Calculated properties

tetragonal MnCoTiSi2 [I-4m2] | SOGGA | net moment: 0.5 μB/atom